First-principles data

Crystal & Space group & Case & Method & Remark & Surface energy [J/m²] \\
\hline
AlBaZn$_{2}$(11$\bar{2}$0) slab & R$\bar{3}$m, no. 166 & t$_{film}$ = 8.8 Å & HSE06 hybrid DFT & doubtful: it includes the strain energy of another functional's geometry & 0.63 \\
Al$_{2}$Sr(11$\bar{2}$0) slab & P6/mmm, no. 191 & t$_{film}$ = 6.9 Å & PET-OMat-S (machine-learned potential) & - & 0.94 \\